amorphous SiO2 surface bearing 4.1 OH groups per nm², reaction O-SiH3* + H2O → O-SiH2(OH)* + H2 (co-reactant's ligand exchange; following O-H* + SiH3(NiPr2) → O-SiH3* + HNiPr2; the grafted Si is bonded to one O of the surface), 1.45 nm² cell by r2SCAN+rVV10 (remark: one patch of a glass that a learned potential made) => minimum possible magnitude of the imaginary frequency at the saddle point 918 cm-1
silicon (100) surface, 2×1 dimer reconstruction, with one hydrogen atom on each dimer atom, reaction Si-H* + Ru(C6H6)(chd) → Si-Ru(chd)(C6H6·H)* (Ru(C6H6)(chd) = (benzene)(1,3-cyclohexadiene)ruthenium), 1.18 nm² cell by r2SCAN+rVV10 (remark: an unconfirmed saddle) => lower bound on the saddle-point imaginary frequency 498 cm-1